cubic LiAlH₄ (P4̄3m, no. 215) by DFT-r2SCAN (remark: doubtful: it includes the strain energy of another functional's geometry) → energy of formation -0.1 eV per atom [lab value: LiAlH4 (monoclinic, P21/c): formation enthalpy = -117 kJ/mol, or -0.202 eV/atom (298.15 K)]
trigonal ordered ZnSe₀.₅Te₀.₅ (P3m1, no. 156), neutral tellurium vacancy defect, 36-atom supercell, referenced to the pure elements by DFT-PBE → defect formation energy 2.6 eV
cubic Cu₄OS (P4̄3m, no. 215), (110) surface, 6.4-Å-thick slab by DFT-PBEsol → electron affinity 4.6 eV
WSiC2 (R3m), Ga substituting for Si, 25% Ga by DFT-PBE → density of states within about 0.4 eV of the Fermi level 0.335 states/eV per atom
cubic AlSb, neutral antimony vacancy defect, 32-atom supercell by DFT-PBE (remark: doubtful) → net spin moment of the cell 0.499 μB, largest spin moment on one atom 0.019 μB
2H-WTe₂, two-dimensional crystal, 1 monolayer by PBE+SOC → hole mass (harmonic mean over directions) 0.304 m_e
monoclinic HfSn₃O₈ (P2/m, no. 10), indium at the tin position (site 2 of 2), substitution level 1/6 by DFT-PBEsol → substitution energy 2.3 eV
rhombohedral Ti₂O₃ (R3̄c, no. 167), (0001) surface, 11.5-Å-thick slab by DFT-PBE (remark: doubtful: it includes the strain energy of another functional's geometry) → surface energy 1.6 J/m²
orthorhombic ordered Ga₀.₆Al₀.₄As (Imm2, no. 44), (100) surface, 8.1-Å-thick slab by SCAN (remark: doubtful: it includes the strain energy of another functional's geometry) → surface energy 0.8 J/m²
tetragonal ordered W₀.₇₅Mo₀.₂₅O₃ (P4mm, no. 99), nitrogen at the oxygen position (site 5 of 6), 4.17% N doping by PBE+rVV10L (remark: doubtful: the moment doesn't fit the electron count, so bands are partly filled on this k-mesh) → calculated widest gap near the Fermi level 0.332 eV, calculated gap between filled and empty levels 0.000 eV
trigonal TiMoS₂Te₂ (P3m1, no. 156) by DFT-r2SCAN → density of states within about 0.4 eV of the Fermi level 0.346 states/eV per atom
monoclinic SnPb₂SiO₈ (P2, no. 3) by SevenNet-l3i5 (machine-learned potential) → energy of formation -1.4 eV per atom
orthorhombic ordered ZnSe₀.₇₅Te₀.₂₅ (Amm2, no. 38) by Stillinger-Weber (force field) → volume 24 Å³ per atom
B4N3P (P3m1), (11-20) surface, 5.4 Å film by DFT-r2SCAN → ionization potential 5.3 eV
2H-SiC, neutral carbon vacancy defect, 36-atom cell, Si-rich growth conditions by PET-OMat-S (machine-learned potential) → defect formation energy 3.3 eV
rhombohedral ZrSn₃S₈ (R3̄m, no. 166), phosphorus at the sulfur position (next to 3 Sn), substitution level 1/16 by DFT-PBEsol → substitution energy 2.0 eV